Task: estimate the harmonic transition-state theory on rev-vdW-DF2 result for the reaction Ti(CH3NCH2)(N(CH3)2)* → Ti(N(CH3)2)* + CH3NCH2* on Si-terminated C54-TiSi2(111) (remark: this method missed its lab check on barriers).
Answer: log₁₀ of the forward rate constant kf (s⁻¹) at 200 °C 4.0, log₁₀ of the forward rate constant kf (s⁻¹) at 300 °C 5.5, log₁₀ of the forward rate constant kf (s⁻¹) at 400 °C 6.5 and common logarithm of the rate constant of the back reaction in s⁻¹ per site, at 300 °C and unit coverages 3.0

Q: What does harmonic transition-state theory on r²SCAN+rVV10//rev-vdW-DF2 give for the reaction Al(CH3)2ClF* + TiF3* → Ti(CH3)F3* + Al(CH3)ClF* on the Al-terminated Al3Ti(110) surface (remark: the same calculation in rev-vdW-DF2 missed its lab check on barriers; may include the slab's own magnetism; a lower minimum lies just before the saddle)?
A: The log10 of the site-normalized forward rate constant in s⁻¹ at unit coverages, 200 °C is -0.8, the log10 of the site-normalized forward rate constant in s⁻¹ at unit coverages, 300 °C is 1.5 and the log10 of the site-normalized forward rate constant in s⁻¹ at unit coverages, 400 °C is 3.2.

Q: What does harmonic transition-state theory on r²SCAN+rVV10//rev-vdW-DF2 give for the reaction OH* → H* + O* on Mo/N-terminated β-Mo2N(001) (remark: the same calculation in rev-vdW-DF2 missed its lab check on barriers)?
A: The log₁₀ of the forward rate constant kf (s⁻¹) at 200 °C is 5.7, the log₁₀ of the forward rate constant kf (s⁻¹) at 300 °C is 7.0, the log₁₀ of the forward rate constant kf (s⁻¹) at 400 °C is 7.9 and the common logarithm of the rate constant of the back reaction in s⁻¹ per site, at 300 °C and unit coverages is 2.9.

Task: estimate the harmonic transition-state theory on rev-vdW-DF2 result for MoF6(ads) → MoF5(ads) + F(ads) on Mo(110) at a NH precoverage of 10.7 nm⁻² (simulation cell of 1.12 nm² in the surface plane) (remark: this method missed its lab check on clean surfaces' barriers; DFT didn't follow the whole path; may be too fast, as any rise to the separated fragments isn't counted).
Answer: log₁₀ of the forward rate constant kf (s⁻¹) at 200 °C 2.7, log₁₀ of the forward rate constant kf (s⁻¹) at 300 °C 4.1 and log₁₀ of the forward rate constant kf (s⁻¹) at 400 °C 5.1

Task: estimate the harmonic transition-state theory on optB88-vdW//rev-vdW-DF2 result for the reaction CCCHCCC* → CCHCC* + C2* on Al/Ir-terminated IrAl(110) (remark: the same calculation in rev-vdW-DF2 missed its lab check on barriers).
Answer: log₁₀ of the forward rate constant kf (s⁻¹) at 200 °C -2.6, log₁₀ of the forward rate constant kf (s⁻¹) at 300 °C 0.1, log₁₀ of the forward rate constant kf (s⁻¹) at 400 °C 2.0 and common logarithm of the rate constant of the back reaction in s⁻¹ per site, at 300 °C and unit coverages 1.4

Task: estimate the harmonic transition-state theory on r²SCAN+rVV10//rev-vdW-DF2 result for the loss of one H atom from adsorbed CHCC(C)CHCHC to the Ir(211) surface, leaving CCHCHC(C)CC* and H* (remark: the same calculation in rev-vdW-DF2 missed its lab check on barriers).
Answer: log₁₀ of the forward rate constant kf (s⁻¹) at 200 °C 5.6, log₁₀ of the forward rate constant kf (s⁻¹) at 300 °C 7.0, log₁₀ of the forward rate constant kf (s⁻¹) at 400 °C 8.0 and common logarithm of the rate constant of the back reaction in s⁻¹ per site, at 300 °C and unit coverages 5.1

Task: estimate the harmonic transition-state theory on optB88-vdW//rev-vdW-DF2 result for the elementary step cyclo[C(CHCH2)CHCHCHCH]* → cyclo[C(CHCH)CHCHCHCH]* + H* on the Ni(111) surface (remark: the same calculation in rev-vdW-DF2 missed its lab check on barriers).
Answer: log₁₀ of the forward rate constant kf (s⁻¹) at 200 °C 6.9, log₁₀ of the forward rate constant kf (s⁻¹) at 300 °C 8.0, log₁₀ of the forward rate constant kf (s⁻¹) at 400 °C 8.7 and common logarithm of the rate constant of the back reaction in s⁻¹ per site, at 300 °C and unit coverages 7.8

Task: estimate the harmonic transition-state theory on optB88-vdW//rev-vdW-DF2 result for the reaction Ni(dmap)* → Ni(CH3N(CH3)CH2C(CH3)O)* + H* on Al/Ni-terminated NiAl(110) (dmap: 1-dimethylamino-2-propoxide) (remark: the same calculation in rev-vdW-DF2 missed its lab check on barriers; the barrier may be too low, as DFT didn't follow the whole path).
Answer: log₁₀ of the forward rate constant kf (s⁻¹) at 200 °C 2.5, log₁₀ of the forward rate constant kf (s⁻¹) at 300 °C 4.4, log₁₀ of the forward rate constant kf (s⁻¹) at 400 °C 5.7 and common logarithm of the rate constant of the back reaction in s⁻¹ per site, at 300 °C and unit coverages 9.5

Q: What does harmonic transition-state theory on RPBE//rev-vdW-DF2 give for C2H6* → 2 CH3* on the Si-terminated PtSi(011) surface (b < a < c) (remark: the reactant is unbound in this method, so this means little)?
A: The log₁₀ of the forward rate constant kf (s⁻¹) at 200 °C is -6.7, the log₁₀ of the forward rate constant kf (s⁻¹) at 300 °C is -3.4 and the log₁₀ of the forward rate constant kf (s⁻¹) at 400 °C is -1.0.

Q: What does harmonic transition-state theory on RPBE//rev-vdW-DF2 give for the surface dissociation step CH3CH2CH2* + * → CH3CHCH2* + H* on Al/Co-terminated CoAl(110)?
A: The log₁₀ of the forward rate constant kf (s⁻¹) at 200 °C is 9.7, the log₁₀ of the forward rate constant kf (s⁻¹) at 300 °C is 10.1, the log₁₀ of the forward rate constant kf (s⁻¹) at 400 °C is 10.4 and the common logarithm of the rate constant of the back reaction in s⁻¹ per site, at 300 °C and unit coverages is 5.2.

Q: What does harmonic transition-state theory on RPBE//rev-vdW-DF2 give for the reaction CHOH* → COH* + H* on Ru(0001) (remark: the saddle is mainly another motion than the bond's breaking)?
A: The log₁₀ of the forward rate constant kf (s⁻¹) at 200 °C is 11.5, the log₁₀ of the forward rate constant kf (s⁻¹) at 300 °C is 11.8, the log₁₀ of the forward rate constant kf (s⁻¹) at 400 °C is 12.0 and the common logarithm of the rate constant of the back reaction in s⁻¹ per site, at 300 °C and unit coverages is 1.4.

Task: estimate the harmonic transition-state theory on optB88-vdW//rev-vdW-DF2 result for SiCl3F(ads) → SiCl2F(ads) + Cl(ads) on Si-terminated Mo5Si3(110) (remark: the same calculation in rev-vdW-DF2 missed its lab check on barriers).
Answer: log₁₀ of the forward rate constant kf (s⁻¹) at 200 °C 5.5, log₁₀ of the forward rate constant kf (s⁻¹) at 300 °C 6.7, log₁₀ of the forward rate constant kf (s⁻¹) at 400 °C 7.5, common logarithm of the rate constant of the back reaction in s⁻¹ per site, at 300 °C and unit coverages -5.3 and log10 of the reaction probability per incident gas molecule at 300 °C -5.5